NbMoV₄ in I4̄m2, No. 119 by MS-PBEl -> density of electronic states g(E) within roughly 0.4 eV on either side of the Fermi level 0.831 states/eV per atom, formation energy referenced to the Fd3̄m phases of NbV₂ and MoV₂ -29.05 meV per atom
Ta₄NbBi in Amm2, No. 38 by r²SCAN -> density of electronic states g(E) within roughly 0.4 eV on either side of the Fermi level 0.660 states/eV per atom, highest zone-center phonon frequency of the computed cell 213.4 cm-1, formation energy referenced to the Cmmm phases of Nb₅Bi and Ta₅Bi 6.722 meV per atom
Ba₂NiSbO₆ in Fm3̄m, No. 225 by HSE -> density of electronic states g(E) within roughly 0.4 eV on either side of the Fermi level 0.131 states/eV per atom
IrPb in Cmcm, No. 63 by rev-vdW-DF2 -> density of electronic states g(E) within roughly 0.4 eV on either side of the Fermi level 0.864 states/eV per atom, highest zone-center phonon frequency of the computed cell 156.1 cm-1
PdNiAuIn in P1̄, No. 2 by mBEEF (remark: doubtful: the average over energy may be far from the value at the Fermi level itself, and can even change the other way) -> density of electronic states g(E) within roughly 0.4 eV on either side of the Fermi level 0.443 states/eV per atom
SrLaFe₂O₆ in Fm3̄m, No. 225 by r²SCAN -> density of electronic states g(E) within roughly 0.4 eV on either side of the Fermi level 0.235 states/eV per atom, spin polarisation near the Fermi level -17.55 %, highest zone-center phonon frequency of the computed cell 586.9 cm-1, largest local spin magnetic moment μ_spin 3.471 μB
MgLaY in I4mm, +3.38% shear strain between [110] and [001] by r²SCAN -> density of electronic states g(E) within roughly 0.4 eV on either side of the Fermi level 1.150 states/eV per atom, total energy per atom referenced to zero strain 3.784 meV per atom, shear stress τ 1.159 GPa
Sn2Si2Ge in R3m by r²SCAN -> density of electronic states g(E) within roughly 0.4 eV on either side of the Fermi level 0.046 states/eV per atom, highest zone-center phonon frequency of the computed cell 407.9 cm-1, formation energy referenced to the R3m phases of Sn₂Si₃ and Sn₂Ge₃ 10.18 meV per atom
Nb3Pd in Pm-3n by DFT-LDA -> density of electronic states g(E) within roughly 0.4 eV on either side of the Fermi level 1.093 states/eV per atom, Voigt–Reuss–Hill shear modulus 75.24 GPa, E_VRH 202.0 GPa, stiffness matrix element C11 376.8 GPa, stiffness matrix element C12 132.0 GPa, stiffness matrix element C44 53.74 GPa
Sn₂Ge₃ in Imm2, No. 44 by GGA-PBEsol -> density of electronic states g(E) within roughly 0.4 eV on either side of the Fermi level 0.116 states/eV per atom, Voigt–Reuss–Hill shear modulus 30.40 GPa, E_VRH 76.80 GPa, highest zone-center phonon frequency of the computed cell 247.3 cm-1, Poisson's ratio (Voigt–Reuss–Hill average) 0.263, empirically estimated Vickers hardness 4.591 GPa
HfSnS2Se2 in Cm by vdW-DF3-opt2 -> density of electronic states g(E) within roughly 0.4 eV on either side of the Fermi level 0.252 states/eV per atom
BaEuRu₂Ir₂Ge₄ in C222, No. 21 by HISS -> density of electronic states g(E) within roughly 0.4 eV on either side of the Fermi level 0.268 states/eV per atom, spin polarisation near the Fermi level 1.60 %, largest local spin magnetic moment μ_spin 6.990 μB
theta-MnN, +0.8% biaxial strain in the (001) plane by SCAN -> density of electronic states g(E) within roughly 0.4 eV on either side of the Fermi level 0.301 states/eV per atom, largest local spin magnetic moment μ_spin 3.608 μB [observed: unstrained MnN (θ, tetragonally distorted rocksalt, I4/mmm): ordered moment 3.3 μB (for Mn, 298 K, neutron powder diffraction)]
BaSr₃Ni₄Si₄ in I4mm, No. 107, +2.25% biaxial strain in the (100) plane by r²SCAN -> density of electronic states g(E) within roughly 0.4 eV on either side of the Fermi level 0.663 states/eV per atom, average in-plane stress (σxx + σyy)/2 (tensile > 0) 1.306 GPa
TiVN2 in C2/m by GGA-PBEsol -> density of electronic states g(E) within roughly 0.4 eV on either side of the Fermi level 0.566 states/eV per atom, highest zone-center phonon frequency of the computed cell 617.7 cm-1
Hf₃Ni₂IrCu₃Al₃ in Imm2, No. 44 by DFT-LDA -> density of electronic states g(E) within roughly 0.4 eV on either side of the Fermi level 0.480 states/eV per atom